Simulation summary

CaNaSbO$_4$ (space group P2$_1$/c, No. 14) was studied in r2SCAN, where its bulk modulus equals 72 GPa. Within r2SCAN, LuAsO$_3$ (space group Pnma, No. 62) is found to have a net moment of 0.00 μB per atom. Within r2SCAN, beryllium hydrogen carbonate (Be(HCO$_3$)$_2$) (space group C2/c, No. 15) is found to have an energy of formation of -1.59 eV per atom. Ti6Hg2PbC3 (space group P63/mmc) was studied in r2SCAN, where its net moment equals 0.00 μB per atom. Within r2SCAN, Ti$_3$Sc$_2$CN$_4$ (space group I4/mmm, No. 139) is found to have an energy of formation of -1.85 eV per atom. Within HSE06, Sr$_2$CN$_2$F$_2$ (space group P6$_3$/mmc, No. 194) is found to have a computed band gap of 5.04 eV. uranium oxide tetrafluoride (UOF$_4$) (space group Cmc2$_1$, No. 36) was studied in HSE06+D3, where its computed band gap equals 4.40 eV. Within r2SCAN, β-nickel monosulfide (spin-restricted) is found to have a shear modulus of 67.1 GPa and a Young's modulus of 172 GPa.